Calculated properties

Crystal; Space group; System; Method; Remark; Result; experiment
ordered In0.5Al0.5N; Pna2_1, No. 33; H interstitial; HSE06; -; "transition level above valence band (+1/0) 2.75 eV; transition level below conduction band (+1/0) 0.03 eV"; -
SnS2; R-3m, No. 166; S-on-Sn antisite, at (0, 0, 0), Wyckoff 3a; r²SCAN+rVV10 with HSE06 band edges; -; "unpaired electrons (charge +2) 0.00; unpaired electrons (charge +1) 1; unpaired electrons (charge 0) 0.00"; -
hexagonal Rb3Sb; -; Sb vacancy; r²SCAN+rVV10 with HSE06 band edges; further charges may be stable; "transition level above valence band (+2/+1) 0.21 eV; transition level below conduction band (+2/+1) 0.44 eV; transition level above valence band (+1/0) 0.63 eV; transition level below conduction band (+1/0) 0.02 eV"; -
C; Fd-3m; Ga migration by the vacancy mechanism, diamond-cubic, on C's site, paired with a vacancy of C, charge -2, unpaired electrons: 1; HSE06; r2SCAN's barrier changed by -0.39 eV from the smaller supercell to the larger, so it may not be converged in the cell's size; "migration barrier (in all three dimensions) 8.38 eV; top of the highest hop in which the guest moves 8.38 eV"; -
CuBSe2; Pna21; interstitial Se; r²SCAN with HSE06 band edges; further charges may be stable; "transition level above valence band (0/-2) 1.93 eV; transition level below conduction band (0/-2) 0.67 eV"; -
GeTe(101) surface; Pnma, No. 62; outermost layer Ge, subsurface Ge, from the bulk band edges; r²SCAN+rVV10; -; electron affinity 4.26 eV; GeTe (R3m): electron affinity = 4.2 eV (2e+20 carriers per cm³, from Al-Al2O3-GeTe junction, tunnelling)
AlN; -; migration of the H interstitial, 1- charge state; HSE06; this method missed its lab check; migration barrier (along [0 0 1]) 1.84 eV; -
ordered Mg0.75Cd0.25Se(210) surface; P-43m, No. 215; outermost layer a half layer of Mg, subsurface 2 Se, from the bulk band edges; HSE06; -; electron affinity 3.73 eV; -